Simulation summary

Crystal & Space group & Case & Method & DOS within ~0.4 eV of EF [states/eV per atom] \\
\hline
LaPd7 & Fm-3m, No. 225 & Y-on-La substitution, 1 in every 4 substituted & r2SCAN meta-GGA & 1.017 \\